DFT-r2SCAN gives amorphous Ti0.7La0.3O1.85 on GaN (remark: a learned potential made the glass) a ρ (insulator) of 4.310 g/cm^3 and a high-frequency dielectric constant of the insulator of 4.417.
HSE06 with spin–orbit coupling gives p-type carriers in C₄H₅LiO₂ in C2/c a Seebeck coefficient S at T = 600 K and doping concentration 1e+21 cm⁻³ of 115 μV K⁻¹.
DFT-r2SCAN gives Cu2MnGeTe2S2 in C2 an rms atomic displacement of copper per Cartesian direction at 0 K of 0.054 angstrom, an rms atomic displacement of manganese per Cartesian direction at 0 K of 0.052 angstrom, an rms atomic displacement of germanium per Cartesian direction at 0 K of 0.042 angstrom, an rms atomic displacement of tellurium per Cartesian direction at 0 K of 0.039 angstrom and an rms atomic displacement of sulfur per Cartesian direction at 0 K of 0.052 angstrom.
DFT-HSE06 predicts that BaSrScO₄ in I4mm has a theoretical E_gap of 0.2 eV.
HSE06 with spin–orbit coupling gives mobile electrons in MgScO(BO₃) in Pnma a largest ratio of power factor to scattering time at 300 K of 9.4 ×10¹⁰ W/(m K² s), a largest ratio of power factor to scattering time at 600 K of 15 ×10¹⁰ W/(m K² s) and a largest ratio of power factor to scattering time at 900 K of 16 ×10¹⁰ W/(m K² s).
r2SCAN with spin–orbit coupling predicts that CoPd₄Pt₅ in P4/mmm has a Co orbital moment for magnetization along the c axis of 0.082 μ_B and an orbital moment μL of Co with magnetisation parallel to [110] of 0.044 μ_B.
DFT-r2SCAN gives ZnPdRh₂O₆ in Cmmm a spin stiffness D of 549 meV Å² and an exchange stiffness parameter of 3.4 pJ/m.
r2SCAN+rVV10 with HSE06 band edges predicts that Cmc21 Bi2SiO5(100) on Pa-3 PtP2(110) (remark: this method missed its lab check) has a conduction band offset (Bi₂SiO₅ relative to PtP₂) of -0.28 eV.
r2SCAN with spin–orbit coupling predicts that Zr₂Fe₃Sn in P6₃/mmc has a MAE/V of -0.61 MJ/m³ and a magnetic anisotropy ΔE of -0.13 meV per magnetic atom.
DFT-r2SCAN predicts that 193Ir Mössbauer spectroscopy of CaMgIrSn in Cmc2₁ has an Ir Mössbauer ΔEQ of 3.48 mm/s, a Vzz at the Ir nucleus of 22.6 ×10²¹ V/m² and an asymmetry parameter η of the Ir EFG tensor of 0.02.
DFT-r2SCAN gives Sm₂CdGe₂ in P4/mbm an enthalpy of formation of -0.8 eV per atom.
DFT-HSE06 predicts that Ba on Si's site in amorphous Si3N4 (remark: this method missed its lab check in oxides; a learned potential made the glass; only 2 of 6 sites gave a value) has a site-to-site standard deviation of the vertical transition level (-1 → 0) relative to the valence band maximum of 1.12 eV.